DFT results

At the r²SCAN+rVV10 level, a (0001)-oriented trigonal Pb₂Bi₂Te₃Se₂ surface [P3̄m1] shows a surface formation energy of 0.1 J/m2.

According to r2SCAN, the (10-14) surface of Li5Ag4Sb3 [P3m1] has a surface formation energy of 0.5 J/m2.

At the r2SCAN level, a (101̄1)-oriented hexagonal hafnium monosulfide surface [P6₃/mmc] shows a surface formation energy of 0.8 J/m2.

According to r2SCAN, a (011)-oriented post-perovskite calcium metastannate surface has a surface formation energy of 1.3 J/m2.

At the r2SCAN level, a (101̄2)-oriented hexagonal PdBi surface [P6₃/mmc] shows a surface formation energy of 0.8 J/m2.

At the r2SCAN level, a (100)-oriented cubic LiBiSe₂ surface [Fd3̄m] shows a surface formation energy of 0.3 J/m2.

At the r2SCAN level, the (110) surface of HfPtZn2 [Fm-3m] (remark: perhaps lowered by a distortion) shows a surface formation energy of 1.4 J/m2.

According to r2SCAN, a (100)-oriented tetragonal Cu₂AuVSe₄ surface [P4̄2c] (remark: may be polar) has a surface formation energy of 0.5 J/m2.